Simulation summary

Formula, Case, Theory, Remark, Areal density of contacts from the film's N to the electrode's W [per nm²], Shortest length of contacts from the film's N to the electrode's W [Å], Mean length of contacts from the film's N to the electrode's W [Å], Areal density of contacts from the film's Al to the electrode's W [per nm²], Shortest length of contacts from the film's Al to the electrode's W [Å], Mean length of contacts from the film's Al to the electrode's W [Å]
W(110)/wz-Al0.67Sc0.33N(0001)/W(110) heterostructure under short-circuit conditions, "6 cation planes thick, ordered alloy with zigzag chains of the rarer cation, bcc W strained to fit the film, abrupt single-domain model, at the interface that the polarization points toward", r²SCAN+rVV10, not checked against measurements, 1.2, 2.70, 2.70, 19.3, 2.75, 3.03